With r2SCAN+rVV10, we obtain for CNNb$_2$ (Pmc2$_1$, orthorhombic) (under 4.5 GPa) a N(E) within ~0.2 eV of E$_F$ of 0.566 states/eV per atom.